Computed values

| compound | space group | functional | magnetic moment [μ_B/atom] |
|---|---|---|---|
| HfSeI | P42/mmc | r2SCAN+rVV10 | 0.00 |
| AlCdAsS | R3m | r2SCAN+rVV10 | 0.00 |
| Ta2KTe4 | C2/m | r²SCAN | 0.00 |
| Ag4MgSc3 | R-3m | r²SCAN | 0.00 |